Calculated properties

- wurtzite GaN, pair made of fluorine substituting for nitrogen and fluorine substituting for nitrogen (FN–FN), charge +1, spin 1/2, about C1 symmetry, nucleus: Ga with 3 N at 1.93 to 1.96 Å, 3.09 Å from the atom with the most spin: r²SCAN on HSE06 geometries (remark: this charge is never the stable one) quadrupole coupling eQVzz/h of ⁶⁹Ga 46.6 MHz, net spin on the atom (in its Voronoi cell) 0.132 electrons
- β-Ga2O3, pair made of zinc substituting for gallium and zirconium substituting for gallium (ZnGa–ZrGa), charge +1, spin 1/2, on the Ga site with 4 O at a mean 1.84 Å and the Ga site with 6 O at a mean 2.00 Å, about C1 symmetry, nucleus: Ga with 4 O at 1.81 to 1.90 Å, 1.9 Å from the atom with the most spin: DD-PBE0 on HSE06 geometries quadrupole coupling eQVzz/h of ⁶⁹Ga 30.2 MHz, net spin on the atom (in its Voronoi cell) -0.005 electrons